Calculated properties

TiZrSnS<sub>6</sub> (titanium zirconium tin sulfide), two-dimensional (2D) nanosheet by PBEsol -> mixing enthalpy ΔH<sub>mix</sub> with respect to TiSn<sub>2</sub>S<sub>6</sub> and TiZr<sub>2</sub>S<sub>6</sub> in the same 2D structure 9.797 meV/atom